{"formula": "NbIr2Pt", "sg": "#123", "xc": "r2SCAN", "remark": "metallic, and in good metals electrons carry most of the heat", "Pugh's ratio B/G": 1.81, "longitudinal wave speed cL [km/s]": 5.45, "shear wave velocity [km/s]": 3.08, "vm [km/s]": 3.42, "Debye temp. [K]": 413, "glass limit of κ_lat [W/mK]": 1.1}
{"formula": "K3LiZn2F9", "sg": "#164", "xc": "r2SCAN", "interband contribution to ε2 at 3 eV": 0.05, "interband contribution to ε2 at 5 eV": 0.00}
{"formula": "Ag2HgSiTe3Se", "sg": "Cm", "xc": "HSE06", "computed minimum vertical gap between the valence and conduction bands [eV]": 0.93, "computed Eg (with SOC) [eV]": 0.80, "computed lowest direct energy gap with spin–orbit effects [eV]": 0.80}
{"formula": "Y4CoIn3", "sg": "P4/mmm", "xc": "r2SCAN", "interband contribution to ε2 at 3 eV": 14, "interband contribution to ε2 at 5 eV": 6.8}
{"formula": "NiIr4CuGa2", "sg": "#123", "xc": "r2SCAN", "site-projected magnetic moment of Ni [μB]": 1.15, "site-projected magnetic moment of Ir [μB]": 0.25}
{"formula": "YV2Ir2", "sg": "#139", "xc": "r2SCAN", "reflectivity (450 nm) [%]": 40, "reflectivity (550 nm) [%]": 51, "reflectivity (633 nm) [%]": 52, "reflectivity (650 nm) [%]": 52}
{"formula": "YNi2As2", "sg": "I4/mmm", "xc": "r2SCAN", "average volume per atom [Å^3/atom]": 15.9}
{"formula": "Ca3Cu4", "sg": "#63", "xc": "r2SCAN", "Cu–Cu nearest-neighbor distance [Å]": 2.47, "minimum Ca–Cu interatomic distance [Å]": 2.92}
{"formula": "Mn2Ni3Al", "sg": "#164", "xc": "r2SCAN", "Mn 3d partial density of states at the Fermi level per eV per Mn atom": 0.22, "Ni 3d partial density of states at the Fermi level per eV per Ni atom": 0.96, "Al 3p partial density of states at the Fermi level per eV per Al atom": 0.40}
{"formula": "Ga2TeS2", "sg": "#9", "xc": "r2SCAN", "Vzz(Te) [×10²¹ V/m²]": -52.9, "EFG asymmetry (Te)": 0.42}
{"formula": "CaPd2Zn2", "sg": "I4/mmm", "xc": "r2SCAN", "reflectivity (450 nm) [%]": 56, "reflectivity (550 nm) [%]": 68, "reflectivity (633 nm) [%]": 71, "reflectivity (650 nm) [%]": 71}
{"formula": "Mg6Rh2Pt", "sg": "#136", "xc": "r2SCAN", "average volume per atom [Å^3/atom]": 16.9}